First-principles data

the reaction Ta((CH3)3CN)(NH2)* → Ta((CH3)3CN)(NH)* + H* on N-terminated ε-TaN(10-11) was studied in r²SCAN+rVV10//rev-vdW-DF2 (remark: this method puts whole depositions too far uphill), where its energy change of the surface reaction, each species adsorbed on its own equals -0.69 eV.

the gas-phase reaction Si(OCH3)3(CH2CH2CH3) + cyclo[CH2SiH2CH2SiH2] → Si(OCH3)2(CH2CH2CH3)(CH2SiH2CH2SiH2OCH3) (second reactant: a molecular model of a carbosilane ring of two Si; surface modeled: a low-k organosilicate) was studied in ωB97X-D3(BJ), where its silicon–oxygen distance across the broken bond in the product equals 4.40 Å, its MBO(Si···O) for the cleaved bond in the product equals 0.00, its distance between the newly bonded Si and C atoms in the product equals 1.85 Å, its MBO(Si–C) for the new bond in the product equals 1.09, its distance between the newly bonded Si and O atoms in the product equals 1.66 Å and its MBO(Si–O) for the new bond in the product equals 1.06.

Within transition-state theory with Eckart tunneling on ωB97M-V//ωB97X-D3(BJ), the gas-phase oxidative addition Ir(EtCp) + H2O → IrH(EtCp)(OH) (remark: this method missed its lab check on rates; needs a change of spin, so may be far slower; overstated, as the saddle lies below the reactants; may be far slower at low pressure; strong spin-orbit coupling is left out) is found to have a common logarithm of the limiting high-pressure second-order rate constant in cm³/(molecule·s) at 100 °C via the singlet pathway of -9.3, a common logarithm of the limiting high-pressure second-order rate constant in cm³/(molecule·s) at 200 °C via the singlet pathway of -9.4, a common logarithm of the limiting high-pressure second-order rate constant in cm³/(molecule·s) at 300 °C via the singlet pathway of -9.9 and a common logarithm of the limiting high-pressure second-order rate constant in cm³/(molecule·s) at 400 °C via the singlet pathway of -10.5.

Within ωB97M-V//ωB97X-D3(BJ), the electron-induced loss of a singly charged chlorine cation from gas-phase IrCl(PF3)2 leaving neutral Ir(PF3)2 and 2 free electrons (remark: not checked against measurements) is found to have a thermochemical threshold Eth(0 K) of 17.41 eV.

The reaction [C5H9O2]* + MoCl5 → Cl* + [C5H9O2]MoCl4 at a full inhibitor layer of pivalic acid (bound by tBuCOOH + NH2* → C5H9O2* + NH3; 3.4 per nm²) on NH2/NH-terminated amorphous Si3N4 (4.3 NH2/nm², 4.3 NH/nm²) (supercell area 1.16 nm², p_gas = 10 Pa) was studied in transition-state theory on HSE06-D3(BJ)//r²SCAN+rVV10 (remark: not checked against measurements; from a constrained structure, not a true saddle; its edge-sharing tetrahedra may be unusually reactive; one patch of a glass that a learned potential made; the slab has a lower form; with estimated vibrations), where its log10 of the reaction probability per impingement at T = 400 °C equals -44.8.

Within harmonic transition-state theory on r²SCAN+rVV10//rev-vdW-DF2, cyclo[CH2CH2CH2CH2CH2CH]* → cyclo[CH2CH2CH2CH2CHCH]* + H* on Si-terminated tetragonal WSi2(112) (remark: the same calculation in rev-vdW-DF2 missed its lab check on barriers) is found to have a log10(k1/s⁻¹), forward step, T = 200 °C of -4.1, a log10(k1/s⁻¹), forward step, T = 300 °C of -1.1, a log10(k1/s⁻¹), forward step, T = 400 °C of 1.0 and a log10 of the backward rate constant in site⁻¹ s⁻¹ at 300 °C and unit coverages of -0.4.

Within PBE0-D3(BJ)//ωB97X-D3(BJ), the metathesis reaction In(CH3)3 + Si2H6 → InH(CH3)2 + CH3SiH2SiH3 in the gas phase (remark: not checked against measurements) is found to have a ΔrH(298 K) of -21.4 kJ/mol.

The reaction Al(acac)2* + F* → Al vacancy + AlF(acac)2(g) at a top Al atom (originally bonded to 5 F) on non-crystalline AlF3 (surface area of 1.39 nm² per cell) was studied in HSE06-D3(BJ)//r²SCAN+rVV10 (remark: not checked against measurements; crowded by its periodic images; one site of one small amorphous model), where its energy change on desorption of the etch product equals 3.98 eV.

CH2CH(ads) → C2H2(ads) + H(ads) on the W(110) surface was studied in rev-vdW-DF2 (remark: not checked against measurements), where its energy change of the surface reaction, each species adsorbed on its own equals -1.31 eV.

Within transition-state theory on r²SCAN+rVV10, the reaction [C2H3O2]* + Hf(OiPr)4 → OiPr* + [C2H3O2]Hf(OiPr)3 (Hf(OiPr)4 = tetraisopropoxohafnium) at a full inhibitor layer of acetic acid (bound by AcOH + OH* → C2H3O2* + H2O; 3.4 per nm²), less one molecule per cell, on a-SiO2 with a surface OH coverage of 4.1 per nm² (supercell area 1.45 nm², p_gas = 10 Pa) (remark: not checked against measurements; an unconfirmed saddle; one patch of a glass that a learned potential made; the slab has a lower form; with estimated vibrations) is found to have a log10 of the forward prefactor in s⁻¹ at 250 °C, with the adsorbed state as the initial state of 12.5 and a log k (base 10, k in s⁻¹) for the surface reaction from the adsorbed state at 250 °C of 3.5.

The band of the N-C stretch of CH3 bonded to N (mixed with the C-C stretch of CH3 bonded to C; the 2nd highest in wavenumber of 3 such; one mode per cell) at the reacting site after the step N-H* + Hf(NEtMe)4 → N-Hf(NEtMe)3* + HNEtMe on AlN(10-10) with NH2 and H coadsorbed one per site on all first-layer Al and N atoms respectively (in-plane cell area of 0.9 nm²) was studied in rev-vdW-DF2 (remark: the product may have lower forms), where its mean length of the bonds involved in the stretch equals 1.457 Å.

Within PBE0-D3(BJ)//ωB97X-D3(BJ), the gas-phase reaction e + HF → F⁺ + H + 2e (remark: not checked against measurements) is found to have a thermochemical threshold Eth(0 K) of 23.06 eV.